| formula | symmetry | case | method | remark | result |
|---|---|---|---|---|---|
| gaseous BiBr2 | - | name: bismuth dibromide | ωB97X-D3(BJ) | - | mode 1 harmonic frequency (3 modes sorted low to high) 72 1/cm; mode 2 harmonic frequency (3 modes sorted low to high) 238 1/cm; mode 3 harmonic frequency (3 modes sorted low to high) 248 1/cm |
| SnH2 → SnH + H (gas phase) | - | - | CCSD(T)//ωB97X-D3(BJ) | not checked against measurements | bond cleavage energy at 0 K 2.58 eV |
| InGaZnO4 | No. 10 | Ir_Ga center, Ga and Zn ordered in rows, charge +1, spin 1/2, about Cs symmetry, nucleus: In with 6 O at 2.16 to 2.23 Å, 5.0 Å from the atom with the most spin, mean of 2 alike | HSE | the isotropic part lacks core polarization | ¹¹⁵In hyperfine A-tensor eigenvalue with the smallest absolute value 3.06 MHz; ¹¹⁵In A-tensor principal component (middle in magnitude) 3.07 MHz; largest-magnitude principal component of the indium-115 hyperfine interaction 3.65 MHz |
| Y,Ce-codoped polar orthorhombic (Pca2_1) ZrO2 with Y on 6.25% and Ce on 3.12% of the cation sites and compensating vacancies on 1.56% of the O sites | - | σ = 0, single SQS configuration, Zr29Y2CeO63 | GGA-PBEsol | - | unit-cell parameter a 5.269 Å; unit-cell parameter b 5.079 Å; unit-cell dimension along the c axis 5.110 Å |